First-principles data

Compound  Case  Functional  Remark  Result
the reaction Ru(Me-amd)2(CO)2* → Ru(CH3NC(CH3)NCH2)(Me-amd)(CO)2* + H* on Ru(10-15) precovered with 5.9 Si per nm²  1.69 nm² cell, Me-amd: N,N'-dimethylacetamidinate  r2SCAN+rVV10//rev-vdW-DF2  the same calculation in rev-vdW-DF2 missed its lab check on clean surfaces' barriers; an adsorbed state may be short-lived  forward activation barrier from the adsorbed reactant 0.91 eV
loss of one H atom from adsorbed NH$_3$ to the Rh(111) surface, leaving NH$_2$* and H*, at a CO precoverage of 9.9 per nm²  1.01 nm² of surface per periodic cell  RPBE//rev-vdW-DF2  -  forward activation barrier from the adsorbed reactant 2.07 eV; activation barrier for the back reaction starting from separately adsorbed products 0.97 eV; apparent activation energy relative to the gas-phase reactant 1.51 eV; change in apparent activation energy relative to the clean surface, both measured from the gas phase 0.58 eV
surface reaction Mo((CH$_3$)$_3$CN)2Cl$_2$(a) → Mo(CH$_3$C(CH$_2$)(CH$_3$)N)((CH$_3$)$_3$CN)Cl$_2$(a) + H(a) on Mo(110) with a preadsorbed Al density of 14.3 nm⁻²  1.75 nm² of surface per periodic cell  optB88-vdW//rev-vdW-DF2  the same calculation in rev-vdW-DF2 missed its lab check on clean surfaces' barriers; an adsorbed state may be short-lived; it may split as it lands  forward activation barrier from the adsorbed reactant 1.06 eV
O$_2$* → 2 O* on O-precovered Ir(211) (9.1 O/nm²)  1.09 nm² of surface per periodic cell  r2SCAN+rVV10//rev-vdW-DF2  the same calculation in rev-vdW-DF2 missed its lab check on clean surfaces' barriers; the layer rearranges into a higher form than its reference, and a lower one may exist; the layer has a lower arrangement that the search missed; the search may have missed a lower arrangement of the layer  forward activation barrier from the adsorbed reactant 0.33 eV; activation barrier for the back reaction starting from separately adsorbed products 1.68 eV